{"formula": "RbNbN2", "sg": "R-3m", "xc": "PET-OMat-S (machine-learned potential)", "lowest optical phonon frequency at Γ (imaginary shown as negative) [cm-1]": -260.3}
{"formula": "TiZrCa2O6", "sg": "Amm2", "xc": "rigid-ion Morse (force field)", "remark": "doubtful: it relaxed to a cell whose proportions differ from the given one's by over 8%", "lowest optical phonon frequency at Γ (imaginary shown as negative) [cm-1]": -196.0}
{"formula": "Ge2PBr", "case": "two-dimensional (2D) nanosheet", "xc": "DFT (PBEsol)", "lowest optical phonon frequency at Γ (imaginary shown as negative) [cm-1]": 43.10}
{"formula": "In2Ga2SSe3", "sg": "P3m1", "xc": "PET-OMat-S+D3(BJ) (machine-learned potential)", "lowest optical phonon frequency at Γ (imaginary shown as negative) [cm-1]": 18.89}